DFT results

Cr5 Mn1 (Cmmm) by DFT-r2SCAN (remark: doubtful: a missing or small moment may come from starting with too little spin, or none) -> formation enthalpy 0.31 eV atom⁻¹
Ni3 Pb4 Pt2 (P3m1) by DFT-HSE06 -> density of states within about 0.2 eV of the Fermi energy 0.368 states/eV per atom
Ag1 Al5 Cu1 Ni1 (P3m1) by DFT-HSE06 -> computed band-gap energy 0.00 eV
Sn5STe4 (Imm2), on the lattice of Ge5STe4 by DFT-r2SCAN -> density of states within about 0.2 eV of the Fermi energy 0.156 states/eV per atom
Mn7Ni (Pmmm), +1.5% biaxial strain in the (001) plane by DFT-r2SCAN (remark: doubtful) -> computed band-gap energy 0.00 eV
B2 N1 P1 (P-6m2), 0% unlike-species pairs, Pmm2 ordering by r2SCAN+rVV10 -> atomic volume 12.3 A^3/atom
Ba2 O7 Ru2 (Fd-3m) by DFT-r2SCAN -> density of states within about 0.4 eV of the Fermi energy 0.838 states/eV per atom
C3 Cr1 Nb3 (R3m) by MACE-MPA-0 (machine-learned potential) -> minimum optical phonon frequency ω_min at the Γ point (imaginary modes negative) 117.6 cm⁻¹
Ag1 Cu1 (P2_1/m), under uniaxial strain of +0.75% in the [001] direction by EAM (force field) -> strain energy per atom 0.203 meV/atom, longitudinal stress in uniaxial tension (+) or compression (−) 0.591 GPa
O6 Pb2 Ru1 Ta1 (P4/mmm) by DFT-PBEsol -> atomic volume 12.7 A^3/atom
Cd1 Co2 In2 Mg1 Ni2 (P-4m2), at 6 GPa by DFT-PBEsol -> net magnetization 0.09 μB per atom
Al1 As3 Ga1 In4 N3 (Cm) by DFT-PBEsol -> atomic volume 19.4 A^3/atom
selenium trioxide (Ama2) by DFT (LDA) -> hole conductivity effective mass (directional harmonic mean) 2.711 m_e
Sr3Bi2O8 (R-3m) by DFT (LDA) (remark: doubtful) -> hole conductivity effective mass (directional harmonic mean) 4.133 m_e
Al6AsS4 (Cmcm) by DFT-PBEsol -> minimum optical phonon frequency ω_min at the Γ point (imaginary modes negative) -42.95 cm⁻¹
Ti5NbIr6 (Immm) by rVV10 -> density of states within about 0.4 eV of the Fermi energy 0.629 states/eV per atom
Ca1 Ga1 Ge1 La1 (Amm2) by DFT-HSE06 -> formation enthalpy -0.76 eV atom⁻¹
O10 Ru9 (P-1) by DFT-HSE06 -> density of states within about 0.4 eV of the Fermi energy 0.298 states/eV per atom
Cr1 Ra1 S2 (P4/nmm), magnetic moments reversed on every other (110) plane by DFT-PBEsol -> atomic volume 23.7 A^3/atom
Cu2 Fe1 Ni1 Zr8 (P422), shear strain of +1.8% between the [001] and [110] directions by EAM (force field) -> strain energy per atom 0.941 meV/atom, shear stress 0.925 GPa
Ge1 Si5 (P-3m1), under uniaxial strain of -2% in the [0001] direction by GFN1-xTB (tight binding) (remark: without LO-TO splitting) -> highest-frequency Γ mode without LO–TO splitting 450 cm⁻¹
Al3 Ga3 N4 P2 (P3m1), under uniaxial strain of -3% in the [11-20] direction by BEEF-vdW -> density of states within about 0.4 eV of the Fermi energy 0.064 states/eV per atom
Cr5 Fe1 (Cmmm) by DFT-PBEsol (remark: doubtful: two programs disagree under PBEsol) -> density of states within about 0.2 eV of the Fermi energy 1.018 states/eV per atom, largest local magnetic moment (spin contribution) 1.376 μ_B
As1 Ba1 K1 (F-43m), using the KBaSb cell parameters by DFT-r2SCAN (remark: doubtful) -> hole conductivity effective mass (directional harmonic mean) 1.466 m_e